Calculations on rhombohedral Sr₂NI [R-3m, #166] with r2SCAN+rVV10 yield a mean onsite force constant of the strontium atoms of 91 N/m, a mean onsite force constant of the nitrogen atoms of 78 N/m and a mean onsite force constant of the iodine atoms of 56 N/m.
Calculations on orthorhombic lanthanum aluminum oxide (LaAlO₃) [Cmcm, #63] with DFT-r2SCAN yield a mean onsite force constant of the lanthanum atoms of 185 N/m, a mean onsite force constant of the aluminum atoms of 476 N/m and a mean onsite force constant of the oxygen atoms of 226 N/m.
With r2SCAN+U, we obtain for rhombohedral titanium niobium oxide (TiNb₃O₆) [R-3, #148] a mean onsite force constant of the titanium atoms of 309 N/m, a mean onsite force constant of the niobium atoms of 393 N/m and a mean onsite force constant of the oxygen atoms of 204 N/m.
Calculations on trigonal ordered Ba₀.₅Sr₀.₅ZnOTe [P3m1, #156] with DFT-r2SCAN yield a mean onsite force constant of the barium atoms of 96 N/m, a mean onsite force constant of the strontium atoms of 80 N/m, a mean onsite force constant of the zinc atoms of 120 N/m, a mean onsite force constant of the oxygen atoms of 128 N/m and a mean onsite force constant of the tellurium atoms of 96 N/m.
With r2SCAN+U, we obtain for monoclinic NaNi(SO₄)F [C2/c, #15] a mean onsite force constant of the sodium atoms of 55 N/m, a mean onsite force constant of the nickel atoms of 220 N/m, a mean onsite force constant of the sulfur atoms of 1215 N/m, a mean onsite force constant of the oxygen atoms of 358 N/m and a mean onsite force constant of the fluorine atoms of 158 N/m.
With DFT-r2SCAN, we obtain for monoclinic K₂(HF)₄(HF₂)F [P2₁/c, #14] a mean onsite force constant of the potassium atoms of 44 N/m, a mean onsite force constant of the hydrogen atoms of 169 N/m and a mean onsite force constant of the fluorine atoms of 183 N/m.
Calculations on Lu2Si2O7 [C2/m] with DFT-r2SCAN yield a mean onsite force constant of the lutetium atoms of 263 N/m, a mean onsite force constant of the silicon atoms of 725 N/m and a mean onsite force constant of the oxygen atoms of 310 N/m.
Calculations on MnNiAs [P-62m] with DFT-r2SCAN yield a mean onsite force constant of the manganese atoms of 84 N/m, a mean onsite force constant of the nickel atoms of 102 N/m and a mean onsite force constant of the arsenic atoms of 167 N/m.
With r2SCAN+rVV10, we obtain for K2CuNbS4 [Fddd] a mean onsite force constant of the potassium atoms of 22 N/m, a mean onsite force constant of the copper atoms of 88 N/m, a mean onsite force constant of the niobium atoms of 432 N/m and a mean onsite force constant of the sulfur atoms of 136 N/m.
Calculations on orthorhombic ordered Cd₀.₂₅Zn₀.₇₅Se [Amm2, #38] with r2SCAN+rVV10 yield a mean onsite force constant of the cadmium atoms of 110 N/m, a mean onsite force constant of the zinc atoms of 94 N/m and a mean onsite force constant of the selenium atoms of 137 N/m.
With r2SCAN+U, we obtain for orthorhombic Ba₄NiSbO₈ [Cmmm, #65] a mean onsite force constant of the barium atoms of 116 N/m, a mean onsite force constant of the nickel atoms of 241 N/m, a mean onsite force constant of the antimony atoms of 546 N/m and a mean onsite force constant of the oxygen atoms of 140 N/m.
With r2SCAN+U, we obtain for orthorhombic barium manganese oxide (Ba₂Mn₂O₅) [Pbam, #55] a mean onsite force constant of the barium atoms of 128 N/m, a mean onsite force constant of the manganese atoms of 281 N/m and a mean onsite force constant of the oxygen atoms of 144 N/m.
With DFT-r2SCAN, we obtain for monoclinic Cu₂Sc₂Ge₄O₁₃ [P2₁/m, #11] a mean onsite force constant of the copper atoms of 212 N/m, a mean onsite force constant of the scandium atoms of 255 N/m, a mean onsite force constant of the germanium atoms of 588 N/m and a mean onsite force constant of the oxygen atoms of 272 N/m.
With DFT-r2SCAN, we obtain for trigonal strontium magnesium phosphide (SrMg₂P₂) [P-3m1, #164] a mean onsite force constant of the strontium atoms of 76 N/m, a mean onsite force constant of the magnesium atoms of 95 N/m and a mean onsite force constant of the phosphorus atoms of 118 N/m.
With r2SCAN+U, we obtain for layered LiCoO₂ a mean onsite force constant of the lithium atoms of 54 N/m, a mean onsite force constant of the cobalt atoms of 523 N/m and a mean onsite force constant of the oxygen atoms of 259 N/m.
Calculations on 3R-CuCrO₂ with r2SCAN+U yield a mean onsite force constant of the copper atoms of 170 N/m, a mean onsite force constant of the chromium atoms of 367 N/m and a mean onsite force constant of the oxygen atoms of 266 N/m.